First-principles data

H₆Mg₂Ni (Fm3̄m)
functional: DFT-PBE
density: 2.88 g/cm³
energy above competing phases: 116 meV/atom
cohesive energy: 2.45 eV/atom
states at Fermi level: 0.13 per eV per atom

F₄LiTi (I4₁/a)
functional: DFT-r2SCAN
net moment: 0.2 μB per atom

ordered Cs₀.₈K₀.₂Br (P4/mmm)
functional: r²SCAN+rVV10
energy of formation: -2.0 eV per atom

2H-MoSe₂
functional: DFT-HSE06
computed band gap: 1.4 eV
experimental value: band gap = 1.1 eV (layer-type)